Mg7Li (space group P-6m2), -0.5% biaxial strain in the (0001) plane by vdW-DF-C09 → electronic DOS in a window of about ±0.2 eV centered on the Fermi energy 0.385 states/eV per atom, E_strained − E_unstrained 0.354 meV atom⁻¹, average in-plane stress (tensile positive) -0.417 GPa
ThSbTe (space group P4/nmm) by AM05 → electronic DOS in a window of about ±0.2 eV centered on the Fermi energy 0.493 states/eV per atom
PdCo2NiO4 (space group P2/m), -1.5% biaxial strain in the (100) plane by GGA-PBE (remark: doubtful) → electronic DOS in a window of about ±0.2 eV centered on the Fermi energy 0.270 states/eV per atom
MgSiAs2 (space group R-3m) by SCAN → electronic DOS in a window of about ±0.2 eV centered on the Fermi energy 0.361 states/eV per atom, mean magnitude of the group velocity on the Fermi surface 6.753 10⁵ m/s
Co2RuSi6 (space group P-3m1) by MS2 → electronic DOS in a window of about ±0.2 eV centered on the Fermi energy 0.337 states/eV per atom
Ta2S5 (space group Cmmm) by rSCAN → electronic DOS in a window of about ±0.2 eV centered on the Fermi energy 0.490 states/eV per atom
Ta2W3CN4 (space group P-6m2), +1% biaxial strain in the (11-20) plane by r2SCAN meta-GGA → electronic DOS in a window of about ±0.2 eV centered on the Fermi energy 0.358 states/eV per atom, E_strained − E_unstrained 5.069 meV atom⁻¹, average in-plane stress (tensile positive) 7.726 GPa
boron phosphide (space group Fmm2) by DFT-LDA → electronic DOS in a window of about ±0.2 eV centered on the Fermi energy 0.040 states/eV per atom
Hf2FePt3 (space group R-3m) by GGA-PBEsol → electronic DOS in a window of about ±0.2 eV centered on the Fermi energy 0.892 states/eV per atom, spin polarization near EF -61.69 %, largest single-site spin moment (m_max) 2.208 μ_B
TiTaAl6 (space group Cmmm), +3% biaxial strain in the (010) plane by GGA-PBE → electronic DOS in a window of about ±0.2 eV centered on the Fermi energy 0.355 states/eV per atom, E_strained − E_unstrained 23.66 meV atom⁻¹, average in-plane stress (tensile positive) 7.496 GPa
CoPd2Si6 (space group I4/mmm), on the lattice of CoNi2Si6 by r2SCAN meta-GGA → electronic DOS in a window of about ±0.2 eV centered on the Fermi energy 0.102 states/eV per atom
ZrNi3GeSi3 (space group Pm), on the lattice of TiNi3GeSi3 by r2SCAN meta-GGA → electronic DOS in a window of about ±0.2 eV centered on the Fermi energy 0.516 states/eV per atom
Sc (space group R-3m), +1% biaxial strain in the (0001) plane by GGA-PBEsol → electronic DOS in a window of about ±0.2 eV centered on the Fermi energy 1.860 states/eV per atom, mean magnitude of the group velocity on the Fermi surface 2.111 10⁵ m/s, E_strained − E_unstrained 1.736 meV atom⁻¹, average in-plane stress (tensile positive) 1.156 GPa
Ni4SiGe3 (space group Cm), -1.6% uniaxial strain along [100] by optB88-vdW → electronic DOS in a window of about ±0.2 eV centered on the Fermi energy 0.372 states/eV per atom
Hf2AuAl3 (space group R-3m), -1.2% biaxial strain in the (11-20) plane by vdW-DF-cx → electronic DOS in a window of about ±0.2 eV centered on the Fermi energy 0.697 states/eV per atom, E_strained − E_unstrained 4.729 meV atom⁻¹, average in-plane stress (tensile positive) -3.798 GPa
B2 ScCd by optB88-vdW → electronic DOS in a window of about ±0.2 eV centered on the Fermi energy 1.101 states/eV per atom, mean magnitude of the group velocity on the Fermi surface 3.155 10⁵ m/s, isotropic shear modulus μ (Hill approximation) 33.42 GPa, Young's modulus E in the Hill approximation 86.82 GPa, stiffness matrix element C11 91.74 GPa, stiffness matrix element C12 62.18 GPa
hafnium monosilicide (space group P63/mmc) by LAK (remark: doubtful: the k-mesh, or the interpolation on it, may be too coarse) → electronic DOS in a window of about ±0.2 eV centered on the Fermi energy 0.257 states/eV per atom, mean magnitude of the group velocity on the Fermi surface 6.015 10⁵ m/s
BaCaTa2O6 (space group I-42m), on the lattice of SrCaTa2O6 by GGA-PBE → electronic DOS in a window of about ±0.2 eV centered on the Fermi energy 0.256 states/eV per atom
Nb2ZrCN2 (space group I4/mmm) by RPBE → electronic DOS in a window of about ±0.2 eV centered on the Fermi energy 0.415 states/eV per atom
FeNi2TeO6 (space group R3), -2% biaxial strain in the (0001) plane by GGA-PBE (remark: not the ground state; doubtful: the run may have ended in a false, metastable or unconverged electronic or spin state) → electronic DOS in a window of about ±0.2 eV centered on the Fermi energy 0.593 states/eV per atom, spin polarization near EF -0.71 %, largest single-site spin moment (m_max) 1.490 μ_B, E_strained − E_unstrained 72.69 meV atom⁻¹, average in-plane stress (tensile positive) -0.335 GPa
Pd2GeSi (space group P21) by GGA-PBE → electronic DOS in a window of about ±0.2 eV centered on the Fermi energy 0.303 states/eV per atom
Nb2CAs MAX phase (space group P63/mmc), +1.5% biaxial strain in the (0001) plane, other dimensions held by DFT-LDA → electronic DOS in a window of about ±0.2 eV centered on the Fermi energy 0.350 states/eV per atom
CoFe (space group Pm-3m), at 6 GPa by GGA-PBE → electronic DOS in a window of about ±0.2 eV centered on the Fermi energy 0.730 states/eV per atom, spin polarization near EF -64.16 %, largest single-site spin moment (m_max) 2.706 μ_B [expt.: CoFe (Pm-3m) at ambient pressure: ordered moment = 2.9 μB (for Fe, ordered alloy, neutron diffraction and magnetometer)]
Mo2HfCN2 (space group I4/mmm) by AM05 → electronic DOS in a window of about ±0.2 eV centered on the Fermi energy 0.570 states/eV per atom